Computed values

compound  space group  system  method  remark  ionization potential (IP) [eV]
CsGaBiH (cesium gallium bismuth hydride)  P3m1  (11-20) slab, film 6.8 angstroms in thickness  DFT-PBEsol  -  3.66
AgCdGaTe3 (silver cadmium gallium telluride)  Cm  (010) slab, film 4.4 angstroms in thickness  DFT-r2SCAN  -  5.36
ScInS3 (scandium indium sulfide)  -  two-dimensional (2D) nanosheet  BLYP  -  6.03
Cd2SnS2Se  P3m1  (11-20) slab, film 7.9 angstroms in thickness  SOGGA  -  4.58
Ca2PF  Pmmn  (010) slab, film 8.5 angstroms in thickness  DFT-PBEsol  -  2.13
BaAs3  P21/c  (100) surface, 12.9 Å film  DFT-r2SCAN  -  3.75
MgSnP (magnesium tin phosphide)  R-3m  (0001) slab, film 9.1 angstroms in thickness  r2SCAN+SOC  -  3.12
HgZn4Se2Te3  R3m  (11-20) slab, film 4.2 angstroms in thickness  EV93  -  5.14
Ca3Cu2O5 (calcium copper oxide)  Immm  (010) slab, film 7.6 angstroms in thickness  DFT-r2SCAN  -  4.10
RbIF  -  thin film exposing the (101) face, ~8 Å thick, indexed on the ordered crystal's axes  HLE17  -  5.72
AgCd2AlSe4 (silver cadmium aluminum selenide)  I-42m  (100) slab, film 12.0 angstroms in thickness  HISS  -  6.85
TaPt2Se3Te3  Cm  (010) slab, film 7.7 angstroms in thickness  DFT-r2SCAN  -  5.20
Ba2YNbO6  Fm-3m  (110) surface, 8.9 Å film  AM05  -  5.00
Rb2ReBr6 (rubidium rhenium bromide)  Fm-3m  (111) slab, film 12.1 angstroms in thickness  optPBE-vdW  not the ground state  5.52
AcFBrI  -  S dopant on a F site in a sheet, site fraction 1/9  DFT-PBEsol  doubtful  6.19
Y3ScC2Se2  P3m1  (11-20) slab, film 7.3 angstroms in thickness  DFT-HSE06  -  4.06